DFT results

TaRuO4 in I4_1md was studied in HSE06 hybrid DFT, where its largest single-site spin moment (m_max) equals 0.697 Bohr magnetons.
The (101) face of Tb2O2Te (terbium oxide telluride) in I4/mmm (film 7.4 angstroms in thickness) was studied in HSE03, where its largest single-site spin moment (m_max) equals 5.902 Bohr magnetons.
La6Ni2In2SbS13 in P3 was studied in DFT (PBEsol) (remark: not the ground state), where its largest single-site spin moment (m_max) equals 1.116 Bohr magnetons.
MgMnBi2S4Cl2 in C2/m was studied in DFT-LDA (remark: not the ground state), where its largest single-site spin moment (m_max) equals 4.659 Bohr magnetons.
LiGaMn2O6 in R3 was studied in DFT-LDA, where its largest single-site spin moment (m_max) equals 2.380 Bohr magnetons.
Within r²SCAN+D3(BJ)-ATM, the (010) surface of Ca2VO4 in Pbam (4.6 Å film) is found to have a largest single-site spin moment (m_max) of 0.871 Bohr magnetons.
An isolated sheet of Hf2ZrV2Se10 in C2/m (layer number N = 1) was studied in HSE06+D3(BJ), where its largest single-site spin moment (m_max) equals 1.681 Bohr magnetons.
Within HSE06+D3(BJ), an isolated sheet of WV3Se8 in Cm (2 layers thick) is found to have a largest single-site spin moment (m_max) of 1.416 Bohr magnetons.
The (0001) surface of Li2NiO2 in P-3m1 (9.9 Å film) was studied in r2SCAN meta-GGA, where its largest single-site spin moment (m_max) equals 1.621 Bohr magnetons.
Within r2SCAN meta-GGA, a Sn-on-Co substitution in double perovskite La2FeCoO6 in R-3 (1 in every 4 substituted) is found to have a largest single-site spin moment (m_max) of 3.878 Bohr magnetons.
Within DFT (PBEsol), the (100) surface of GdCuOSe in P4/nmm (7.8 Å film) is found to have a largest single-site spin moment (m_max) of 6.836 Bohr magnetons.
MnCl2Br2 in P-1 was studied in GAM, where its largest single-site spin moment (m_max) equals 3.417 Bohr magnetons.